DFT results

Zn(N(CH3)2) adsorbed on W(110); rev-vdW-DF2; minimum adsorbate–surface Zn–W distance 2.66 angstrom; minimum adsorbate–surface N–W distance 2.17 angstrom; Zn-N bond length of the adsorbed species 2.14 angstrom; C-N bond length of the adsorbed species 1.48 angstrom